Simulation summary

α-cristobalite SiO2(101) with 4.9 single silanols per nm², band of the torsion of OH bonded to Hf (one mode per cell) at the reacting site after the step Hf-O-H* + Hf(NMe2)4 → Hf-O-Hf(NMe2)3* + HNMe2 (earlier: HfCl4 binds at O-H and loses Cl as HCl, then H2O replaces the grafted group's Cl with OH, releasing HCl (three times)), 1.6 nm² cell
functional: r²SCAN+rVV10
remark: the product may have lower forms; less sure, as it couples to atoms that were held
contribution of the assigned motion to the band: 71 %